OsLi₃O₄ (Cmmm)
functional: r2SCAN
net spin moment: 0.00 μ_B/atom

Sb₂O₆Te (P2₁)
functional: r2SCAN
net spin moment: 0.00 μ_B/atom

ReRhAs₂Te₂ (P2₁2₁2)
functional: r²SCAN+rVV10
net spin moment: 0.00 μ_B/atom

CdKF₃ (R3̄c)
functional: vdW-DF3-opt2
net spin moment: 0.00 μ_B/atom

Th₄Si₃ (I4̄3d)
functional: r2SCAN
net spin moment: 0.00 μ_B/atom

Co₉Y₂Li₃O₁₈ (C2/m)
functional: r2SCAN
net spin moment: 0.00 μ_B/atom

MgP₂H₄ (Pna2₁)
functional: PBEsol
net spin moment: 0.00 μ_B/atom

PbLiSCl (P4/mmm)
functional: r2SCAN
net spin moment: 0.00 μ_B/atom